DFT results

crystal	system	method	remark	Bader charge of the reacting Si atom at the transition state [e]	Bader charge of the reacting H atom at the transition state [e]
α-cristobalite SiO2(101) with 4.9 single silanols per nm²	etch step (*O)SiF(CH3)2 + H2O(g) → *OH + SiF(CH3)2(OH)(g) (H2O breaking the last Si-O back bond), 1.63 nm² cell	r2SCAN+rVV10	charges from the smooth valence density	2.99	0.67